DFT results

Calculations on Ba1 C2 Cl2 N2 S2 Sn1 (Pm) with DFT-PBEsol yield a theoretical band gap of 2.48 eV.

With HSE06+D3(BJ), we obtain for Na3BiSe4 (I-43m) a theoretical band gap of 0.68 eV.

Calculations on Hf3 Nb2 O10 (I4/mmm) (+2.4% equibiaxial strain in (001), other strain components zero) with r2SCAN+rVV10 yield a theoretical band gap of 0.00 eV.

With DFT-PBEsol, we obtain for HfPtSe4 (P2/m) (at 4 GPa) a theoretical band gap of 0.00 eV.